Calculated properties

With r²SCAN, we obtain for Sr₂Zn₃Si in Fmmm a rigidity modulus of 29.5 GPa, a modulus of elasticity in tension of 72.7 GPa, a negative ratio of transverse to axial strain of 0.23, a ρ of 4.53 g/cm³, a bulk modulus of 43.3 GPa and an A^U of 0.55.

Calculations on SnO in I4/m with r2SCAN+rVV10 yield an average Bader volume per Sn atom of 27.0 Å^3 and an average Bader volume per O atom of 15.6 Å^3.

Calculations on Sr3Ca5Mn8O24 in P4/mmm with r2SCAN+U yield an in-plane electron effective mass m*ab of 0.57 mₑ and a me* along c of 0.37 mₑ.

Calculations on Gd₂CoAl₄Ge₂ in I4/mmm with r²SCAN (remark: metallic, and in good metals electrons carry most of the heat) yield a K/μ of 1.35, a vl of 5.55 km s⁻¹, a transverse speed of sound of 3.39 km s⁻¹, an average sound velocity of 3.74 km s⁻¹, a Debye characteristic temperature of 421 K and a glass limit of κ_lat of 0.98 W m⁻¹ K⁻¹.

With r2SCAN+rVV10, we obtain for NaBaSbS₃ in P2₁/c a centre of gravity of the occupied S 3p states with respect to the top of the valence band of -1.79 eV.

With r²SCAN, we obtain for NaLaEuH₆ in P3 a nearest-neighbour bond length d(Na–H) of 2.33 Å, a nearest-neighbour bond length d(Eu–H) of 2.39 Å and a nearest-neighbour bond length d(La–H) of 2.41 Å.

Calculations on Zr₃Pd₂CuZn₃ in P6̄2m with r²SCAN (remark: metallic, and in good metals electrons carry most of the heat) yield a K/μ of 2.93, a vl of 4.93 km s⁻¹, a transverse speed of sound of 2.39 km s⁻¹, an average sound velocity of 2.69 km s⁻¹, a Debye characteristic temperature of 312 K and a glass limit of κ_lat of 0.82 W m⁻¹ K⁻¹.

With r²SCAN, we obtain for MnFe4 in I4/m an ωp of 5.63 eV, a vF,rms of 4.41 ×10⁵ m/s, a ρ·λ of 8.85 ×10⁻¹⁶ Ω m², a lowest Drude plasma frequency of 5.36 eV, a ħω_p (max) of 6.12 eV and a ρ0λ along the best axis of 5.88 ×10⁻¹⁶ Ω m².

With r²SCAN, we obtain for Sc₃RhO in I4/mcm a resistivity × MFP, worst axis of 16.8 ×10⁻¹⁶ Ω m² and a degree of transport spin polarisation of 3 %.

Calculations on GaSBr in Pmn2₁ with HSE yield a computed Eg of 3.3 eV.

Calculations on SrAgSb in P6₃/mmc with r2SCAN+rVV10 yield a bulk modulus B0 of 50 GPa.

Calculations on WMo₂PtN in P4/mmm with r²SCAN yield a density of states at the Fermi level of 0.67 per eV per atom.

Calculations on NiCu₄Au₅ in P4/mmm with r²SCAN yield an unscreened Drude plasma frequency ħω_p of 7.01 eV, a lowest bare plasma energy over all polarisations of 6.79 eV, a −ε1/ε2 at 633 nm of 1.1, a solar absorptance at zero transmittance of 25 %, a light transmittance τv of a 10 nm layer of 36 % and a width of the hyperbolic frequency range of 0.00 eV.

With r2SCAN+U, we obtain for Ca₂Fe₃O₈ in P1̄ a bulk modulus B0 of 123 GPa.

Calculations on MgFeTiO₄ in P4₁22 with r2SCAN+U shifted to the HSE06 gap yield a n(0) of 2.11, a high-frequency dielectric constant ε∞ of 4.44, an index of refraction at 589 nm of 2.22, a Δn (long-wavelength limit) of 0.020, a Δn(589 nm) of 0.047 and a direct absorption onset at α = 1 μm⁻¹ of 2.53 eV.

Calculations on SrVF₆ in P1̄ with r2SCAN+U yield a Curie temperature TC of 1.2 K, a magnetic ordering temperature in the mean-field approximation of 1.8 K, a paramagnetic Curie temperature θp of 1.8 K, a total magnon bandwidth W_mag of 1.8 meV, a Dsw of 3.0 meV Å² and an exchange stiffness constant of 0.01 pJ/m.